- Ge(100)-(2×1), with one H on each dimer atom, after replacing 4.7 H per nm² by F, 1.28 nm² cell: r2SCAN+rVV10 (remark: from a provisional projection) baseline mean ICOHP per surviving Ge–Ge back bond, prior to modification, surface Ge that goes on to bond 1 added F -5.08 eV, mean ICOHP per intact Ge–Ge back bond in the modified surface, surface Ge carrying 1 added F -5.14 eV